Computed values

amorphous form of InGaZnO₄, Zn atom (bonded to 4 O; 2.62 Å from the defect) at interstitial H (charge -1; as a hydroxyl; nearest metals Ga at 2.4 Å, Zn at 2.6 Å, In at 2.8 Å, Ga at 3.1 Å and Zn at 3.3 Å) by r2SCAN (remark: not checked against measurements; a learned potential made the glass; metals trap two of the electrons, and in HSE06 such forms are almost never as stable as charge +1; includes a lasting rearrangement of the glass; without the cell's charged background, about 0.2 eV higher per unit of positive charge; with the core hole its sign may differ) → initial-state Zn 1s core-level shift (CLS) from the mean Zn binding energy in the defect-free film -0.30 eV, initial-state Zn 1s core-level binding energy shift relative to the same atom in the defect-free structure 0.12 eV
amorphous InGaZnO_x (In/Ga/Zn molar ratio 4/2/3), Zn atom (bonded to 4 O; 2.60 Å from the defect) at interstitial H (charge -1; as a hydroxyl; nearest metals Zn at 2.3 Å, Ga at 2.3 Å, Zn at 2.6 Å, Zn at 2.7 Å and In at 2.7 Å) by r2SCAN (remark: not checked against measurements; a learned potential made the glass; metals trap two of the electrons, and in HSE06 such forms are almost never as stable as charge +1; without the cell's charged background, about 0.2 eV higher per unit of positive charge; with the core hole its sign may differ) → initial-state Zn 1s core-level shift (CLS) from the mean Zn binding energy in the defect-free film 0.42 eV, initial-state Zn 1s core-level binding energy shift relative to the same atom in the defect-free structure 0.40 eV
indium zinc oxide (amorphous, 1 In per 3 Zn), Zn atom (bonded to 4 O; 3.12 Å from the defect) at an O vacancy holding one H (charge -1; as H on metal; the missing O was bonded to 1 In and 3 Zn; nearest metals Zn at 2.0 Å, Zn at 2.1 Å, Zn at 2.4 Å, In at 2.5 Å and Zn at 3.1 Å) by r2SCAN (remark: not checked against measurements; a learned potential made the glass; it may ionize in a larger cell; metals trap two of the electrons, and in HSE06 such forms are almost never as stable as charge +1; includes a lasting rearrangement of the glass; without the cell's charged background, about 0.2 eV higher per unit of positive charge; with the core hole its sign may differ) → initial-state Zn 1s core-level shift (CLS) from the mean Zn binding energy in the defect-free film 0.48 eV, initial-state Zn 1s core-level binding energy shift relative to the same atom in the defect-free structure 0.07 eV
indium zinc oxide (amorphous, 1 In per 2 Zn), Zn atom (neighbours O at 1.96, 2.04, 2.08 and 2.09 Å; H at 1.73 Å; nearest metal Zn at 2.60 Å; 1.73 Å from the defect) at interstitial H (charge -1; as H on metal; nearest metals Zn at 1.7 Å, Zn at 1.7 Å, Zn at 1.8 Å, Zn at 2.8 Å and In at 3.2 Å) by r2SCAN (remark: not checked against measurements; a learned potential made the glass; it may ionize in a larger cell; usually not the lowest form at this charge; without the cell's charged background, about 0.2 eV higher per unit of positive charge; with the core hole its sign may differ) → initial-state Zn 1s core-level shift (CLS) from the mean Zn binding energy in the defect-free film -0.06 eV, initial-state Zn 1s core-level binding energy shift relative to the same atom in the defect-free structure -0.04 eV